Computed values

Within PBEsol, a random distribution of Ta on the Mo sublattice of cubic molybdenum (Mo) (Im-3m) (concentration of 25.0 per 100 host sites) is found to have a typical spacing from one tantalum atom to the closest other tantalum atom of 2.77 Å, a typical separation of Ta from its nearest Mo neighbour of 2.71 Å and a typical spacing from one molybdenum atom to the closest other molybdenum atom of 2.69 Å.